Computed values

* Ga DB (As_2O back-bonded) near Al₂O₃/In₀.₅Ga₀.₅As(001) with cation termination, 0.5 Å into the In0.5Ga0.5As from interface 1, the upper cation-terminated (001) face of In0.5Ga0.5As against Al2O3, total charge +1, reaction: Ga-H + H in a bond of the channel → bare Ga + H2: HSE06 + transition-state theory with a kT/h prefactor (remark: one path at one site in one model; the bonds that change differ from those named; the products have a lower arrangement; not checked against measurements) log10 of the zero-point-corrected reverse rate per second (at 125 °C) -0.6, log10 of the zero-point-corrected reverse rate per second (at 400 °C) 5.2
* C DB with three Si nearest neighbours near the interface of SiO₂/4H-SiC, polar faces, 0.8 Å into the 4H-SiC from interface 2, the C face, (000-1), of 4H-SiC against SiO2, total charge +1, reaction: among the atoms of C-H + H in a bond of the channel, a step that breaks C-H and Si-H and forms C-H and C-Si: r2SCAN + transition-state theory with a kT/h prefactor (remark: one path at one site in one model; a more direct path may be much lower; the products have a lower arrangement; the same calculation in HSE06 missed its lab check) log10 of the zero-point-corrected reverse rate per second (at 125 °C) 3.4, log10 of the zero-point-corrected reverse rate per second (at 400 °C) 7.5
* unsaturated Si bond with three Si back-bonds near the SiO₂/Si₀.₇₅Ge₀.₂₅(001) interface, Si₀.₇₅Ge₀.₂₅ being strained to Si, 0.8 Å into the Si0.75Ge0.25 from interface 2, total charge 0, reaction: Si• + NH3 → Si-NH2 + H: HISS + transition-state theory with a kT/h prefactor (remark: one path at one site in one model; the bonds that change differ from those named; the released atom ends up bonded, not free; the products have a lower arrangement; not checked against measurements) log10 of the zero-point-corrected reverse rate per second (at 125 °C) 2.3, log10 of the zero-point-corrected reverse rate per second (at 400 °C) 6.9
* vacant O site near the interface of SiO₂ on both polar faces of Al₀.₂₅Ga₀.₇₅N, 1.0 Å into the amorphous SiO2 from interface 1, the metal face, (0001), of Al0.25Ga0.75N against SiO2, total charge 0, reaction: the O vacancy + H2 → 2 H on its cations: HISS + transition-state theory with a kT/h prefactor (remark: one path at one site in one model; not checked against measurements) log10 of the zero-point-corrected reverse rate per second (at 125 °C) -6.0, log10 of the zero-point-corrected reverse rate per second (at 400 °C) 1.9
* N(Si)2 dangling-bond defect near the Si(001)/Si₄O₅N₂ interface, 3.7 Å into the amorphous Si4O5N2 from interface 2, total charge 0, reaction: N• + H2 → N-H + H: r2SCAN + transition-state theory with a kT/h prefactor (remark: one path at one site in one model; not checked against measurements) log10 of the zero-point-corrected reverse rate per second (at 125 °C) 5.3, log10 of the zero-point-corrected reverse rate per second (at 400 °C) 8.7
* Si(110) surface covered with SiO₂, Si dangling bond (backed by three Si, a centre of the Pb family) near the interface, 0.9 Å into the Si from interface 1, total charge 0, reaction: Si• + HCl → Si-Cl + H: RPBE + transition-state theory with a kT/h prefactor (remark: one path at one site in one model; the released atom ends up bonded, not free; not checked against measurements) log10 of the zero-point-corrected reverse rate per second (at 125 °C) -0.1, log10 of the zero-point-corrected reverse rate per second (at 400 °C) 5.5
* a Si dangling bond (backed by three Si) near the interface of HfO2 on Si(001), 0.7 Å into the Si from interface 2, the lower (001) face of Si against HfO2, total charge 0, reaction: Si-H → bare Si + H in a nearby bond: HISS + transition-state theory with a kT/h prefactor (remark: one path at one site in one model; the atom ends bonded to another, not bare; the products have a lower arrangement; the same calculation in HSE06 missed its lab check) log10 of the zero-point-corrected reverse rate per second (at 125 °C) 5.5, log10 of the zero-point-corrected reverse rate per second (at 400 °C) 8.8
* a Si dangling bond (backed by three Si) near the interface of Si2N2O on Si(001), 1.0 Å into the Si from interface 2, total charge +1, reaction: Si-H → bare Si + H in a nearby bond: HSE06 + transition-state theory with a kT/h prefactor (remark: one path at one site in one model; the products have a lower arrangement; this method missed its lab check) log10 of the zero-point-corrected reverse rate per second (at 125 °C) 8.0, log10 of the zero-point-corrected reverse rate per second (at 400 °C) 10.3
* a Ge dangling bond (backed by two Ge and one Si) near the interface of SiO2 on relaxed Si0.25Ge0.75(001), 0.5 Å into the Si0.25Ge0.75 from interface 2, total charge 0, reaction: Ge-H → bare Ge + H in a nearby bond: HSE06 + transition-state theory with a kT/h prefactor (remark: one path at one site in one model; the products have a lower arrangement; this method missed its lab check) log10 of the zero-point-corrected reverse rate per second (at 125 °C) 4.2, log10 of the zero-point-corrected reverse rate per second (at 400 °C) 8.0
* an N vacancy near the interface of Si3N4 on Si(001), 0.1 Å into the Si from interface 1, total charge +2, reaction: H in the N vacancy → the vacancy + H on a nearby anion: r2SCAN + transition-state theory with a kT/h prefactor (remark: one path at one site in one model; the products have a lower arrangement; not checked against measurements) log10 of the zero-point-corrected reverse rate per second (at 125 °C) 0.1, log10 of the zero-point-corrected reverse rate per second (at 400 °C) 5.6
* V_N near the interface of coherently strained Al₀.₂₅Ga₀.₇₅N on GaN(0001), 1.0 Å into the Al0.25Ga0.75N from interface 1, the Ga face, (0001), of GaN against Al0.25Ga0.75N, total charge +2, reaction: H in the N vacancy → the vacancy + H on a nearby anion: HSE06 + transition-state theory with a kT/h prefactor (remark: one path at one site in one model; the products have a lower arrangement; not checked against measurements) log10 of the zero-point-corrected reverse rate per second (at 125 °C) 3.7, log10 of the zero-point-corrected reverse rate per second (at 400 °C) 7.7
* oxygen vacancy near the a-HfO₂/a-SiO₂ interface, 5.5 Å into the amorphous HfO2 from interface 1, total charge +2, reaction: H in the O vacancy + H on a nearby anion → the vacancy + H2: HISS + transition-state theory with a kT/h prefactor (remark: one path at one site in one model; the products have a lower arrangement; not checked against measurements) log10 of the zero-point-corrected reverse rate per second (at 125 °C) 8.5, log10 of the zero-point-corrected reverse rate per second (at 400 °C) 10.5
* regular O site near the interface between amorphous InGaZnO₄ and amorphous SiO₂ on top of it, 6.4 Å into the amorphous InGaZnO4 from interface 1, total charge +1, reaction: O-H → H on another O, sought towards the channel's middle: HSE06 + transition-state theory with a kT/h prefactor (remark: one path at one site in one model; not checked against measurements) log10 of the zero-point-corrected reverse rate per second (at 125 °C) 10.8, log10 of the zero-point-corrected reverse rate per second (at 400 °C) 11.9
* oxygen vacancy near the a-HfO₂/a-InGaZnO₄ interface, 0.0 Å into the amorphous HfO2 from interface 1, total charge +1, reaction: H in the O vacancy → the vacancy + H on a nearby anion: r2SCAN + transition-state theory with a kT/h prefactor (remark: one path at one site in one model; an end point may not be fully relaxed; may include a change elsewhere in the stack; more than one step, with one saddle converged; not checked against measurements) log10 of the zero-point-corrected reverse rate per second (at 125 °C) -0.4, log10 of the zero-point-corrected reverse rate per second (at 400 °C) 5.2
* regular O site near the interface between amorphous InGaZn₄O₇ and amorphous Al₂O₃ on top of it, 1.4 Å into the amorphous InGaZn4O7 from interface 2, total charge +1, reaction: O-H → H on another O, sought towards the channel's middle: r2SCAN + transition-state theory with a kT/h prefactor (remark: one path at one site in one model; not checked against measurements) log10 of the zero-point-corrected reverse rate per second (at 125 °C) 5.7, log10 of the zero-point-corrected reverse rate per second (at 400 °C) 8.9
* silicon dangling bond back-bonded to three oxygen atoms near the interface of SiO₂ with Si₀.₅Ge₀.₅(001) coherently strained to Si, 3.6 Å into the amorphous SiO2 from interface 2, total charge 0, reaction: Si• + H2O → Si-OH + H: RPBE + transition-state theory with a kT/h prefactor (remark: one path at one site in one model; an end point may not be fully relaxed; not checked against measurements) log10 of the zero-point-corrected reverse rate per second (at 125 °C) 4.9, log10 of the zero-point-corrected reverse rate per second (at 400 °C) 8.4
* an N vacancy near the interface of Al2O3 on GaN(0001), 6.2 Å into the GaN from interface 2, the N face, (000-1), of GaN against Al2O3, total charge +1, reaction: the N vacancy + H2 → 2 H on its cations: HISS + transition-state theory with a kT/h prefactor (remark: one path at one site in one model; not checked against measurements) log10 of the zero-point-corrected reverse rate per second (at 125 °C) -15.9, log10 of the zero-point-corrected reverse rate per second (at 400 °C) -3.9
* regular O site near the interface between amorphous InGa₃Zn₂O₈ and amorphous Al₂O₃ on top of it, 0.7 Å into the amorphous Al2O3 from interface 1, total charge +1, reaction: O-H → H on another O, sought towards the channel's middle: HISS + transition-state theory with a kT/h prefactor (remark: one path at one site in one model; not checked against measurements) log10 of the zero-point-corrected reverse rate per second (at 125 °C) -7.1, log10 of the zero-point-corrected reverse rate per second (at 400 °C) 1.3
* O vacancy near the interface of amorphous HfO₂ on one-layer WS₂, 1.1 Å into the amorphous HfO2 from interface 1, total charge +2, reaction: H in the O vacancy + H on a nearby anion → the vacancy + H2: r2SCAN+rVV10 + transition-state theory with a kT/h prefactor (remark: one path at one site in one model; may include a change elsewhere in the stack; not checked against measurements) log10 of the zero-point-corrected reverse rate per second (at 125 °C) -0.5, log10 of the zero-point-corrected reverse rate per second (at 400 °C) 5.2
* an O vacancy near the interface of orthorhombic Hf0.5Zr0.5O2(100) on amorphous SiO2, 5.0 Å into the amorphous SiO2 from interface 1, total charge 0, reaction: Si-Si + H2O → Si-OH + H-Si: r2SCAN+rVV10 + transition-state theory with a kT/h prefactor (remark: one path at one site in one model; may include a change elsewhere in the stack; the products have a lower arrangement; not checked against measurements) log10 of the zero-point-corrected reverse rate per second (at 125 °C) -19.0, log10 of the zero-point-corrected reverse rate per second (at 400 °C) -5.7
* Si dangling bond back-bonded to one Ge, one O and one Si near the interface of HfO₂/SiO₂ on Si₀.₇₅Ge₀.₂₅(001) pseudomorphically strained to Si, 0.6 Å into the Si0.75Ge0.25 from interface 1, the upper (001) face of Si0.75Ge0.25 against SiO2, total charge +1, reaction: Si-H + H on an anion → bare Si + H2: HSE06 + transition-state theory with a kT/h prefactor (remark: one path at one site in one model; this method missed its lab check) log10 of the zero-point-corrected reverse rate per second (at 125 °C) 9.0, log10 of the zero-point-corrected reverse rate per second (at 400 °C) 10.8
* oxygen vacancy near the a-HfO₂/a-In₃GaZn₂O₈ interface, 2.9 Å into the amorphous In3GaZn2O8 from interface 1, total charge 0, reaction: the O vacancy + H2 → 2 H on its cations: HSE06 + transition-state theory with a kT/h prefactor (remark: one path at one site in one model; not checked against measurements) log10 of the zero-point-corrected reverse rate per second (at 125 °C) -1.8, log10 of the zero-point-corrected reverse rate per second (at 400 °C) 4.4
* Ge dangling bond back-bonded to three O atoms near the GeO₂/Ge(001) interface, 3.7 Å into the amorphous GeO2 from interface 2, total charge 0, reaction: Ge-H + H2O → Ge-OH + H2: r2SCAN+rVV10 + transition-state theory with a kT/h prefactor (remark: one path at one site in one model; the products have a lower arrangement; not checked against measurements) log10 of the zero-point-corrected reverse rate per second (at 125 °C) -7.4, log10 of the zero-point-corrected reverse rate per second (at 400 °C) 1.1
* Ga3≡N• dangling bond near the SiO₂/GaN(1-100) interface, 0.8 Å into the GaN from interface 1, total charge 0, reaction: N• + H2 → N-H + H: LC-ωPBE + transition-state theory with a kT/h prefactor (remark: one path at one site in one model; the products have a lower arrangement; not checked against measurements) log10 of the zero-point-corrected reverse rate per second (at 125 °C) 4.9, log10 of the zero-point-corrected reverse rate per second (at 400 °C) 8.4
* near-interface N dangling bond back-bonded to two Si and one Ga for Si₃N₄ on polar Al₀.₂₅Ga₀.₇₅N faces, 1.5 Å into the amorphous Si3N4 from interface 1, the metal face, (0001), of Al0.25Ga0.75N against Si3N4, total charge 0, reaction: N• + H2 → N-H + H: r2SCAN+rVV10 + transition-state theory with a kT/h prefactor (remark: one path at one site in one model; the released atom ends up bonded, not free; more than one step, with one saddle converged; not checked against measurements) log10 of the zero-point-corrected reverse rate per second (at 125 °C) -13.1, log10 of the zero-point-corrected reverse rate per second (at 400 °C) -2.2
* an O vacancy near the interface of amorphous HfO2 on amorphous InGaZn4O7, 1.8 Å into the amorphous InGaZn4O7 from interface 1, total charge 0, reaction: the O vacancy + H2 → 2 H on its cations: r2SCAN+rVV10 + transition-state theory with a kT/h prefactor (remark: one path at one site in one model; more than one step, with one saddle converged; not checked against measurements) log10 of the zero-point-corrected reverse rate per second (at 125 °C) -1.2, log10 of the zero-point-corrected reverse rate per second (at 400 °C) 4.8
* dangling bond on a Ga atom back-bonded to two As and one O, near the interface between Al₂O₃ and GaAs(001) terminated by Ga, 0.5 Å into the GaAs from interface 2, the lower cation-terminated (001) face of GaAs against Al2O3, total charge 0, reaction: Ga• + NH3 → Ga-NH2 + H: r2SCAN + transition-state theory with a kT/h prefactor (remark: one path at one site in one model; the released atom ends up bonded, not free; not checked against measurements) log10 of the zero-point-corrected reverse rate per second (at 125 °C) 8.5, log10 of the zero-point-corrected reverse rate per second (at 400 °C) 10.5
* oxygen vacancy near the a-Al₂O₃/a-In₃GaZn₂O₈ interface, 6.6 Å into the amorphous In3GaZn2O8 from interface 2, total charge 0, reaction: the O vacancy + H2 → 2 H on its cations: r2SCAN + transition-state theory with a kT/h prefactor (remark: one path at one site in one model; the H2 is bound to the site; an end point may not be fully relaxed; more than one step, with one saddle converged; not checked against measurements) log10 of the zero-point-corrected reverse rate per second (at 125 °C) 0.7, log10 of the zero-point-corrected reverse rate per second (at 400 °C) 5.9
* an O vacancy near the interface of amorphous HfO2 on amorphous Al2O3, 0.9 Å into the amorphous HfO2 from interface 1, total charge +2, reaction: H in the O vacancy + H on a nearby anion → the vacancy + H2: r2SCAN + transition-state theory with a kT/h prefactor (remark: one path at one site in one model; may include a change elsewhere in the stack; the products have a lower arrangement; not checked against measurements) log10 of the zero-point-corrected reverse rate per second (at 125 °C) 7.7, log10 of the zero-point-corrected reverse rate per second (at 400 °C) 10.1
* regular O site near the interface between amorphous In₂O₃ and amorphous HfO₂ on top of it, 6.5 Å into the amorphous In2O3 from interface 1, total charge +1, reaction: O-H → H on another O, sought towards the channel's middle: r2SCAN + transition-state theory with a kT/h prefactor (remark: one path at one site in one model; may include a change elsewhere in the stack; the products have a lower arrangement; not checked against measurements) log10 of the zero-point-corrected reverse rate per second (at 125 °C) 10.8, log10 of the zero-point-corrected reverse rate per second (at 400 °C) 11.9
* O vacancy near the amorphous Al₂O₃/β-Ga₂O₃(-201) interface, 1.1 Å into the β-Ga2O3 from interface 1, total charge +2, reaction: H in the O vacancy + H on a nearby anion → the vacancy + H2: HSE06 + transition-state theory with a kT/h prefactor (remark: one path at one site in one model; not checked against measurements) log10 of the zero-point-corrected reverse rate per second (at 125 °C) 10.5, log10 of the zero-point-corrected reverse rate per second (at 400 °C) 11.7
* Ga3≡N• dangling bond near the HfO₂/GaN(0001) interface, 1.1 Å into the GaN from interface 2, the N face, (000-1), of GaN against HfO2, total charge 0, reaction: N• + H2 → N-H + H: LC-ωPBE + transition-state theory with a kT/h prefactor (remark: one path at one site in one model; the released atom ends up bonded, not free; may include a change elsewhere in the stack; not checked against measurements) log10 of the zero-point-corrected reverse rate per second (at 125 °C) -4.1, log10 of the zero-point-corrected reverse rate per second (at 400 °C) 3.1